Simulation summary

Crystal  System  Functional  Remark  Co 2p3/2 core-level binding energy (CLBE, Fermi-level reference, aligned to one measured peak) [eV]
uncovered (0001) face of cobalt  surface Co atom (bonded to 9 Co, and to S of the adsorbate; level with the adsorbate-free surface's top heavy atom) beside reacted thiophene (rearranged), areal coverage of 1.19 per square nanometer  r2SCAN ΔSCF on r2SCAN+rVV10 geometries  its lab check passed, but had no case like this; its calibration, in a metal, may not carry over; other products may be lower; about the mean of a spin-split line  778.38
pristine CoSi₂(111) terminated by a complete Si–Co–Si triple layer  surface Co atom (bonded to H and 7 Si, and to B of the adsorbate; 0.4 Å below the adsorbate-free surface's top heavy atom) beside reacted B2H6 (split into B2H5 (on Co and Si) and H (on Co)), areal coverage of 0.91 per square nanometer  RPBE ΔSCF on r2SCAN+rVV10 geometries  its lab check passed, but had no case like this; its calibration, in a metal, may not carry over; other products may be lower  778.63